Simulation summary

When CH3O on C6H6/Mo(110) at a precoverage of 1.7 C6H6/nm² (periodic surface cell of 1.75 square nanometres) is calculated with RPBE//rev-vdW-DF2 (remark: the same calculation in rev-vdW-DF2 missed its lab check on clean surfaces), the formation energy E_f with respect to gaseous CH4, H2O and H2 is 0.60 eV.